We ran PBE on trigonal scandium lutetium gallium oxide (ScLuGa2O6) (space group P-3m1, #164) and found that its enthalpy of formation is -2.73 eV atom⁻¹.
When TaSbO5 (space group Pmma) is calculated with MACE-MPA-0 (machine-learned potential), the enthalpy of formation is -2.21 eV atom⁻¹.
When monoclinic zirconium platinum selenide (ZrPtSe4) (space group C2/m, #12) is calculated with PET-MAD-S 1.6 (machine-learned potential) (remark: doubtful: it includes the strain energy of another functional's geometry), the enthalpy of formation is -0.90 eV atom⁻¹.
We ran PET-OMAD-S (machine-learned potential) on tetragonal yttrium indium aluminum nitride (YInAlN3) (space group I4mm, #107) and found that its enthalpy of formation is -0.83 eV atom⁻¹.
When hexagonal TaNbCo4 intermetallic (space group P-6m2, #187) is calculated with PBE, the enthalpy of formation is -0.19 eV atom⁻¹.
When orthorhombic TaMoIr3Co3 intermetallic (space group Amm2, #38) is calculated with PBEsol, the enthalpy of formation is -0.33 eV atom⁻¹.
We ran PBE on tetragonal Y2ScBN4 (space group I4/mmm, #139) and found that its enthalpy of formation is -0.63 eV atom⁻¹.
We ran vdW-DF-cx on trigonal Cd3SeTe2 (space group P3m1, #156) (remark: doubtful: it includes the strain energy of another functional's geometry) and found that its enthalpy of formation is -0.38 eV atom⁻¹.
We ran PBE on zincblende SiGe (space group F-43m, #216) and found that its enthalpy of formation is 0.03 eV atom⁻¹.
We ran r2SCAN+rVV10 on orthorhombic magnesium cobalt oxide (MgCo2O4) (space group Pmmn, #59) and found that its enthalpy of formation is -1.82 eV atom⁻¹.
We ran PET-OMat-S (machine-learned potential) on LuAu2In (space group Fm-3m) and found that its enthalpy of formation is -0.68 eV atom⁻¹.
We ran PBEsol on tetragonal MnPtCoPd intermetallic (space group P4mm, #99) (remark: not the ground state) and found that its enthalpy of formation is -0.06 eV atom⁻¹.
We ran LDA on monoclinic TeMo3O12 (space group Pm, #6) (remark: doubtful: it includes the strain energy of another functional's geometry) and found that its enthalpy of formation is -1.89 eV atom⁻¹.
We ran MACE-MPA-0 (machine-learned potential) on tetragonal SiGeO4 (space group I-4m2, #119) and found that its enthalpy of formation is -2.20 eV atom⁻¹.
We ran LDA on orthorhombic Zn3Se2S (space group Imm2, #44) and found that its enthalpy of formation is -0.67 eV atom⁻¹.
Experimentally, ZrO2 (monoclinic, P21/c) has a formation enthalpy of -1080 kJ/mol (298 K). When ZrO2 (space group Pca21) is calculated with PBEsol, the enthalpy of formation is -3.55 eV atom⁻¹.
When Hg5S4Se (space group R3m) is calculated with MACE-MPA-0 (machine-learned potential), the enthalpy of formation is -0.15 eV atom⁻¹.
We ran LAK on orthorhombic magnesium tin oxide (MgSn2O5) (space group Cmcm, #63) (remark: doubtful: it includes the strain energy of another functional's geometry) and found that its enthalpy of formation is -2.23 eV atom⁻¹.
When rhombohedral Au3AsS3 (space group R3c, #161) is calculated with r2SCAN (remark: doubtful: it includes the strain energy of another functional's geometry), the enthalpy of formation is -0.10 eV atom⁻¹.
When hexagonal molybdenum platinum selenide (MoPtSe4) (space group P-6m2, #187) is calculated with LDA (remark: doubtful: it includes the strain energy of another functional's geometry), the enthalpy of formation is -0.30 eV atom⁻¹.
We ran PBEsol on tetragonal Sc2V2PtCu intermetallic (space group P4/mmm, #123) and found that its enthalpy of formation is -0.13 eV atom⁻¹.
When hexagonal Ge3Si3N8 (space group P-6, #174) is calculated with MACE-MPA-0+D3(BJ) (machine-learned potential), the enthalpy of formation is -0.74 eV atom⁻¹.
Measurements on MoN (phase not stated) find a formation enthalpy of -70 kJ/mol. When hexagonal molybdenum nitride (MoN) (space group P63/mmc, #194) is calculated with PW91 (remark: doubtful: it includes the strain energy of another functional's geometry), the enthalpy of formation is -0.44 eV atom⁻¹.
We ran PBEsol on tetragonal SnGeS2 (space group P4/mmm, #123) and found that its enthalpy of formation is -0.32 eV atom⁻¹.
When tetragonal RbBr2F (space group P4/mmm, #123) is calculated with PBEsol, the enthalpy of formation is -1.47 eV atom⁻¹.
We ran PBEsol on tetragonal silver gold nitride (AgAu2N) (space group P4/mmm, #123) and found that its enthalpy of formation is 0.74 eV atom⁻¹.
We ran PBEsol on monoclinic barium calcium antimonide (BaCaSb4) (space group Pm, #6) and found that its enthalpy of formation is -0.70 eV atom⁻¹.
When rhombohedral NaBiSeTe (space group R3m, #160) is calculated with PET-MAD-S 1.6 (machine-learned potential), the enthalpy of formation is -0.75 eV atom⁻¹.
We ran r2SCAN on orthorhombic yttrium scandium aluminum nitride (YScAlN3) (space group Imm2, #44) and found that its enthalpy of formation is -1.64 eV atom⁻¹.
When monoclinic hafnium zirconium oxide (HfZrO4) (space group P21/c, #14) is calculated with LAK (remark: doubtful: it includes the strain energy of another functional's geometry), the enthalpy of formation is -3.86 eV atom⁻¹.
We ran PET-OMAD-S+D3(BJ) (machine-learned potential) on cubic yttrium calcium sulfide (Y2CaS4) (space group Fd-3m, #227) and found that its enthalpy of formation is -2.22 eV atom⁻¹.
We ran PBEsol on monoclinic niobium zirconium oxide (NbZrO4) (space group Pc, #7) and found that its enthalpy of formation is -3.04 eV atom⁻¹.